First-principles data

amorphous Si2N2O with 1.7 NH2, 3.4 OH and 3.4 NH per nm², reaction N-H* + BCl3 → N-BCl2* + HCl, 1.18 nm² cell, gas at 10 Pa / transition-state theory on HSE06-D3(BJ)//r²SCAN+rVV10 (remark: r2SCAN+rVV10 missed its lab check on sticking probabilities; includes a surface proton's move; its edge-sharing tetrahedra may be unusually reactive; one patch of a glass that a learned potential made; the slab has a lower form; with estimated vibrations) / activation energy for reaction out of the adsorbed state from the Arrhenius equation at 250 °C 0.69 eV / log10(k/s⁻¹) from the adsorbed state at 250 °C 6.6
bare RuAl(110), Ru atom (bonded to 6 C, and to Al of the surface) of intact adsorbed (benzene)(1,3-cyclohexadiene)ruthenium, coverage 1.00 per nm² / PBEsol ΔSCF on r²SCAN+rVV10 geometries (remark: its lab check passed, but had no case like this; partly dissociated, with a bond stretched by over 18%; its calibration, in a metal, may not carry over; at best metastable, as a reacted form is lower; less sure for a transition metal in a compound) / binding energy Eb of the ruthenium 3d5/2 level with respect to the Fermi energy after calibration to one experimental line 280.01 eV